First-principles data

r2SCAN+rVV10 run on bare ruthenium(0001), reaction HfCp(NMe2)3 → C11H22HfN3* + H* (by C-H scission; HfCp(NMe2)3 = (cyclopentadienyl)tris(dimethylamido)hafnium) at a full inhibitor layer of trimethylamine (bound by NMe3 → C3H8N* + ½ H2; 3.2 per nm²), simulation cell cross-section 1.57 nm² (remark: not checked against measurements; the inhibitors move aside, over an unknown barrier) finished: reaction energy (from the separated reactants to the adsorbed products) = 0.10 eV